Within DFT-LDA, the (110) surface of LaH3 (space group Fm-3m) (5.9 Å film) (remark: doubtful: it includes the strain energy of another functional's geometry) is found to have a surface energy of 1.0 J m-2.

the (100) TlInBi2 surface (space group Pmma) (7.2 Å film) was studied in SevenNet-0 (machine-learned potential), where its surface energy equals 0.2 J m-2.

Within MACE-MPA-0 (machine-learned potential), the (100) SrCu2Ge2 surface (space group I4/mmm) (6.3 Å film) is found to have a surface energy of 0.9 J m-2.

Within DFT (PBEsol), the (010) MgCd3S2Se2 surface (space group Cm) (8.4 Å film) is found to have a surface energy of 0.4 J m-2.

Within SevenNet-l3i5 (machine-learned potential), the (11-20) Co3Ge2 surface (space group P-6m2) (7.7 Å film) is found to have a surface energy of 1.3 J m-2.

Within DFT (PBE), the (001) surface of MnP-type PtGe (space group Pnma) (12.3 Å film) is found to have a surface energy of 1.1 J m-2.

the (010) Ti2HfCN2 surface (space group Imm2) (8.7 Å film) was studied in r2SCAN meta-GGA, where its surface energy equals 1.6 J m-2.

Within WC, the (100) HfTiO4 surface (space group C2/m) (10.1 Å film) (remark: doubtful: it includes the strain energy of another functional's geometry) is found to have a surface energy of 1.1 J m-2.

The (001) surface plane of galena (PbS) (space group Fm-3m) (5.9 Å film) was studied in DFT (PBEsol), where its surface energy equals 0.2 J m-2.

the (010) MnP-type NiGe surface (7.0 Å film) was studied in PET-OMat-S (machine-learned potential), where its surface energy equals 1.4 J m-2.

Within PBE+D3(BJ), the (110) chalcopyrite-type CuPN2 surface (4.6 Å film) (remark: doubtful: it includes the strain energy of another functional's geometry) is found to have a surface energy of 1.9 J m-2.

Within DFT (PBEsol), the (110) CoNi3B2 surface (space group Fmm2) (5.4 Å film) (remark: doubtful: it includes the strain energy of another functional's geometry) is found to have a surface energy of 3.1 J m-2.